{"compound": "clean (110)-oriented molybdenum surface", "system": "one impact of a neutral 5 eV F atom, incident along the normal, aimed at a point 0.1 Å from the highest Mo atom, on a line that passes 0.10 Å from Mo at the top and 1.47 Å from Mo 2.1 Å below the top, slab at 0 K", "method": "r2SCAN molecular dynamics", "remark": "not checked against measurements; one trajectory, not a mean", "angle of emergence of the backscattered F from the normal [deg]": 14, "scattering angle of reflected F relative to the incident direction [deg]": 166}